DFT results

[LC-ωPBE-D3(BJ)/SMD//B3LYP-D4] aqueous Hf–N bond cleavage by H2O in Hf(OH)3-NHHf(OH)3 (oxidized Hf nitride surface cluster), microsolvated by 3 additional waters, hydrolysis in pure water (remark: this method missed its lab check; includes the metal's uptake of water; the metal may hold too few waters; forms with a further bridge, which can be much lower, were left out): Gibbs energy of the reactant complex relative to the separated reactants (25 °C) = -183.4 kJ/mol, Gibbs energy of the transition state relative to the separated reactants (Hf-N breaks, 25 °C) = -111.5 kJ/mol, Gibbs energy of the product complex relative to the separated reactants (25 °C) = -210.9 kJ/mol
[ωB97M-V/SMD//B3LYP-D4] the aqueous cleavage of the Si-Ge bond of SiH2(GeH3)-GeH3 (a cluster model of SiGe) by water, no further explicit waters, etchant at 1 mol/L, direct path with no adduct (remark: this method missed its lab check): Gibbs energy of the reactant complex relative to the separated reactants (25 °C) = 11.5 kJ/mol, Gibbs energy of the transition state relative to the separated reactants (Si-O forms, Si-Ge breaks and H transfer, 25 °C) = 161.1 kJ/mol, Gibbs energy of the product complex relative to the separated reactants (25 °C) = -36.0 kJ/mol
[PBE0-D3(BJ)/SMD//B3LYP-D4] In-O bond breaking by H2O in the water-solvated In(OH)2(H2O)-OIn(OH)2(H2O) cluster model of In2O3, microsolvated by 3 additional waters, hydrolysis in pure water (remark: this method missed its lab check; includes the metal's uptake of water; the metal may hold too few waters; forms with a further bridge, which can be much lower, were left out): Gibbs energy of the reactant complex relative to the separated reactants (25 °C) = -37.4 kJ/mol, Gibbs energy of the transition state relative to the separated reactants (In-O breaks, 25 °C) = -12.3 kJ/mol, Gibbs energy of the product complex relative to the separated reactants (25 °C) = -20.9 kJ/mol
[PBE0-D3(BJ)/SMD//B3LYP-D4] Ge–Ge bond oxidation in GeH(GeH3)2-GeH3 (a germanium cluster model) by H2SO5 in aqueous solution, one-step oxidation mechanism, with 3 additional explicit waters, etchant as a preformed complex at 1 M (remark: this method missed its lab check): Gibbs energy of the reactant complex relative to the separated reactants (25 °C) = 27.6 kJ/mol, Gibbs energy of the transition state relative to the separated reactants (2 Ge-O bonds form, Ge-Ge breaks and O-O breaks, 25 °C) = 116.1 kJ/mol, Gibbs energy of the product complex relative to the separated reactants (25 °C) = -339.8 kJ/mol
[PBE0-D3(BJ)/SMD//B3LYP-D4] aqueous cleavage of the Ge-Ge bond of Ge(OGeH3)3-GeH3 (a cluster model of germanium under its native oxide) by HF, 3 additional explicit H₂O, etchant at 1 mol L⁻¹, associative reaction path (remark: this method missed its lab check): Gibbs energy of the reactant complex relative to the separated reactants (25 °C) = 13.7 kJ/mol, Gibbs energy of the first transition state relative to the separated reactants (Ge-F forms and 2 H transfers, 25 °C) = 48.8 kJ/mol, Gibbs energy of the first intermediate relative to the separated reactants (adduct, 25 °C) = 51.1 kJ/mol, Gibbs energy of the second transition state relative to the separated reactants (Ge-Ge breaks, 25 °C) = 157.5 kJ/mol, Gibbs energy of the second intermediate relative to the separated reactants (with the bond broken and a new group on the center, 25 °C) = 139.3 kJ/mol, Gibbs energy of the third transition state relative to the separated reactants (2 H transfers, 25 °C) = 140.0 kJ/mol
[LC-ωPBE-D3(BJ)/SMD//B3LYP-D4] cleavage of the Ge–O bond by aqueous HF2⁻ in the Ge(OH)3-OGe(OH)3 cluster model of GeO2, without additional explicit water molecules, etchant 1 mol L⁻¹, associative route (remark: this method missed its lab check; with so few waters the separated reactants lie too high, so the etchant seems too reactive): Gibbs energy of the reactant complex relative to the separated reactants (25 °C) = -11.2 kJ/mol, Gibbs energy of the first transition state relative to the separated reactants (Ge-F forms, 25 °C) = 5.7 kJ/mol, Gibbs energy of the intermediate relative to the separated reactants (adduct, 25 °C) = -4.8 kJ/mol, Gibbs energy of the product complex relative to the separated reactants (25 °C) = -28.5 kJ/mol
[r2SCAN-D4/SMD//B3LYP-D4] aqueous cleavage of the Si-O bond of Si(OSiH3)2(CH3)-OSiH3 (a cluster model of a low-k organosilicate) by water (helped by acetic acid), 3 additional explicit H₂O, etchant at 1 mol L⁻¹, associative reaction path (remark: this method missed its lab check): Gibbs energy of the reactant complex relative to the separated reactants (25 °C) = 22.5 kJ/mol, Gibbs energy of the intermediate relative to the separated reactants (adduct, 25 °C) = 77.2 kJ/mol, Gibbs energy of the second transition state relative to the separated reactants (Si-O breaks and 2 H transfers, 25 °C) = 84.1 kJ/mol, Gibbs energy of the product complex relative to the separated reactants (25 °C) = 26.7 kJ/mol
[PBE0-D3(BJ)/SMD//B3LYP-D4] aqueous cleavage of the Si-Si bond of SiH-Si at a corner of a ten-atom cage cut from silicon and capped with H, as on a (111) face (a cluster model of silicon) by acid hydrolysis with H3O⁺, 3 more waters included explicitly, 1 mol dm⁻³ etchant, proceeds directly with no adduct (remark: this method missed its lab check; probably too high, as the hydronium must stay beside the bond): Gibbs energy of the reactant complex relative to the separated reactants (25 °C) = 33.5 kJ/mol, Gibbs energy of the transition state relative to the separated reactants (Si-O forms, Si-Si breaks and H transfer, 25 °C) = 195.3 kJ/mol, Gibbs energy of the product complex relative to the separated reactants (25 °C) = 22.7 kJ/mol
[PBE0-D3(BJ)/SMD//B3LYP-D4] the aqueous oxidation of the Si-H bond of SiF3-H by peracetic acid with HF, 3 further explicit waters, etchant at 1 mol/L, its parts already together, multistep oxidation (remark: this method missed its lab check): Gibbs energy of the reactant complex relative to the separated reactants (25 °C) = 20.3 kJ/mol, Gibbs energy of the first transition state relative to the separated reactants (Si-O forms and 3 H transfers, 25 °C) = 28.1 kJ/mol, Gibbs energy of the first intermediate relative to the separated reactants (adduct, 25 °C) = 25.5 kJ/mol, Gibbs energy of the second transition state relative to the separated reactants (Si-F forms and H transfer, 25 °C) = 46.5 kJ/mol, Gibbs energy of the second intermediate relative to the separated reactants (adduct, 25 °C) = 40.8 kJ/mol, Gibbs energy of the third transition state relative to the separated reactants (H-O forms, Si-H breaks and O-O breaks, 25 °C) = 67.1 kJ/mol
[ωB97M-V/C-PCM//B3LYP-D4] the aqueous cleavage of the Al-O bond of AlF2(H2O)-OAl(OH)2(H2O) (a cluster model of Al2O3) by HCl, 3 further explicit waters, etchant at 1 mol/L, its parts already together, a path on which the metal first binds the new group (remark: this method missed its lab check; includes the metal's uptake of water; the metal may hold too few waters; forms with a further bridge, which can be much lower, were left out): Gibbs energy of the reactant complex relative to the separated reactants (25 °C) = -70.7 kJ/mol, Gibbs energy of the first transition state relative to the separated reactants (Al-Cl forms, 25 °C) = -46.3 kJ/mol, Gibbs energy of the intermediate relative to the separated reactants (with the bond whole and a new group other than water on the metal, 25 °C) = -60.2 kJ/mol, Gibbs energy of the product complex relative to the separated reactants (25 °C) = -46.4 kJ/mol
[ωB97M-V/SMD//B3LYP-D4] breaking of the Ge-O bond in a cluster model of SiGe oxide, Ge(OH)3-OSiH3, on reaction with H3PO4 in the aqueous phase, 6 additional explicit H₂O, etchant at 1 mol L⁻¹, associative reaction path (remark: this method missed its lab check): Gibbs energy of the reactant complex relative to the separated reactants (25 °C) = 23.2 kJ/mol, Gibbs energy of the first transition state relative to the separated reactants (Ge-O forms, 25 °C) = 45.6 kJ/mol, Gibbs energy of the first intermediate relative to the separated reactants (adduct, 25 °C) = 24.8 kJ/mol, Gibbs energy of the second transition state relative to the separated reactants (H transfer, 25 °C) = 46.0 kJ/mol, Gibbs energy of the second intermediate relative to the separated reactants (adduct, 25 °C) = 44.7 kJ/mol, Gibbs energy of the third transition state relative to the separated reactants (Ge-O breaks, 25 °C) = 51.0 kJ/mol
[ωB97M-V/SMD//B3LYP-D4] cleavage by HF in water of the Si-O bond linking Si(CH2CH2CF3)(CH3)2 and OSiH3 in a cluster model of a silylated oxide or low-k film, 3 additional explicit H₂O, etchant at 1 mol L⁻¹, associative reaction path (remark: this method missed its lab check): Gibbs energy of the reactant complex relative to the separated reactants (25 °C) = 29.8 kJ/mol, Gibbs energy of the intermediate relative to the separated reactants (adduct, 25 °C) = 106.1 kJ/mol, Gibbs energy of the product complex relative to the separated reactants (25 °C) = 20.8 kJ/mol
[ωB97M-V/C-PCM//B3LYP-D4] aqueous cleavage of the Si-O bond of Si(OH)3-OSO2OH (a cluster model of SiO2 in sulfuric acid) by HO2⁻ (keeping its O-O bond), 3 additional explicit H₂O, etchant at 1 mol L⁻¹, associative reaction path (remark: this method missed its lab check): Gibbs energy of the reactant complex relative to the separated reactants (25 °C) = -134.5 kJ/mol, Gibbs energy of the first transition state relative to the separated reactants (Si-O forms, 25 °C) = -95.3 kJ/mol, Gibbs energy of the first intermediate relative to the separated reactants (adduct, 25 °C) = -98.2 kJ/mol, Gibbs energy of the second transition state relative to the separated reactants (2 H transfers, 25 °C) = -88.6 kJ/mol, Gibbs energy of the second intermediate relative to the separated reactants (adduct, 25 °C) = -87.6 kJ/mol, Gibbs energy of the third transition state relative to the separated reactants (Si-O breaks, 25 °C) = -76.4 kJ/mol
[PBE0-D3(BJ)/SMD//B3LYP-D4] the aqueous cleavage of the Ge-H bond of GeH3-H by NH2O⁻, 3 further explicit waters, etchant at 1 mol/L, direct path with no adduct (remark: this method missed its lab check): Gibbs energy of the reactant complex relative to the separated reactants (25 °C) = 22.4 kJ/mol, Gibbs energy of the intermediate relative to the separated reactants (with the bond broken and a new group on the center, 25 °C) = 114.5 kJ/mol, Gibbs energy of the second transition state relative to the separated reactants (H transfer, 25 °C) = 117.7 kJ/mol, Gibbs energy of the product complex relative to the separated reactants (25 °C) = 25.7 kJ/mol
[LC-ωPBE-D3(BJ)/SMD//B3LYP-D4] Ta-O bond breaking by H2O in the water-solvated TaO(OH)2-OTaO(OH)2 cluster model of Ta2O5, 1 extra explicit H2O, pure water, hydrolysis (remark: this method missed its lab check; includes the metal's uptake of water; the metal may hold too few waters; forms with a further bridge, which can be much lower, were left out): Gibbs energy of the reactant complex relative to the separated reactants (25 °C) = -39.2 kJ/mol, Gibbs energy of the product complex relative to the separated reactants (25 °C) = 18.8 kJ/mol
[PBE0-D3(BJ)/SMD//B3LYP-D4] scission of the boron–oxygen bond of BF2-OSi(OH)3, a cluster model of borosilicate glass, by HF2⁻ accompanied by NH4⁺ in water, extra explicit H2O: 3, etchant: 1 mol/L, preassociated, mechanism: associative (remark: this method missed its lab check): Gibbs energy of the reactant complex relative to the separated reactants (25 °C) = 2.6 kJ/mol, Gibbs energy of the first intermediate relative to the separated reactants (adduct, 25 °C) = -63.0 kJ/mol, Gibbs energy of the second transition state relative to the separated reactants (H transfer, 25 °C) = -0.8 kJ/mol, Gibbs energy of the second intermediate relative to the separated reactants (adduct, 25 °C) = -27.1 kJ/mol, Gibbs energy of the product complex relative to the separated reactants (25 °C) = -74.3 kJ/mol